Formula, Symmetry, Functional, Remark, Result
KLiSeO₄, I4̄m2, vdW-DF-cx, "doubtful: a missing or small moment may come from starting with too little spin, or none", calculated VBM–CBM gap 0.00 eV
ordered Ta₀.₅Nb₀.₅N, P3m1, LAK, -, "near-Fermi-level density of states (DOS, window half-width ≈ 0.2 eV) 0.208 states/eV per atom"